First-principles data

With PBE+D3(BJ), we obtain for HfSnCl₈ [P2] a shortest Hf nearest-neighbour distance of 2.317 angstrom and a distance from hafnium to the furthest atom in its first coordination sphere of 2.651 angstrom.

Calculations on monoclinic hafnium oxide [P2₁/c] with r2SCAN meta-GGA yield a shortest Hf nearest-neighbour distance of 2.033 angstrom and a distance from hafnium to the furthest atom in its first coordination sphere of 2.237 angstrom.

With DFT (PBEsol), we obtain for HfTiV₂O₈ [Cm] a shortest Hf nearest-neighbour distance of 1.995 angstrom and a distance from hafnium to the furthest atom in its first coordination sphere of 2.123 angstrom.

Calculations on HfTi₂ [C2/m] with DFT (PBE) yield a shortest Hf nearest-neighbour distance of 2.966 angstrom and a distance from hafnium to the furthest atom in its first coordination sphere of 3.128 angstrom.

Calculations on Hf₄PtSi₃ [Pm] with DFT (PBE) yield a shortest Hf nearest-neighbour distance of 2.715 angstrom and a distance from hafnium to the furthest atom in its first coordination sphere of 2.971 angstrom.

With r2SCAN meta-GGA, we obtain for ordered Hf₀.₂₅Ti₀.₇₅O₂ [C2/m] a shortest Hf nearest-neighbour distance of 2.058 angstrom and a distance from hafnium to the furthest atom in its first coordination sphere of 2.063 angstrom.

Calculations on HfWO5 [Pm] with r2SCAN meta-GGA yield a shortest Hf nearest-neighbour distance of 1.965 angstrom and a distance from hafnium to the furthest atom in its first coordination sphere of 2.169 angstrom.

Calculations on ordered Hf₀.₅Ti₀.₅O₂ [Pc] with DFT (PBEsol) yield a shortest Hf nearest-neighbour distance of 2.050 angstrom and a distance from hafnium to the furthest atom in its first coordination sphere of 2.229 angstrom.

Calculations on ordered Hf₀.₅Ti₀.₅Si [P2₁/m] with DFT-LDA yield a shortest Hf nearest-neighbour distance of 2.613 angstrom and a distance from hafnium to the furthest atom in its first coordination sphere of 2.796 angstrom.

With r2SCAN meta-GGA, we obtain for Hf3TaTi2N6 [C2/m] a shortest Hf nearest-neighbour distance of 2.203 angstrom and a distance from hafnium to the furthest atom in its first coordination sphere of 2.212 angstrom.

Calculations on Hf₂SnPtS₈ [P2/m] with PBE+D3(BJ) yield a shortest Hf nearest-neighbour distance of 2.527 angstrom and a distance from hafnium to the furthest atom in its first coordination sphere of 2.546 angstrom.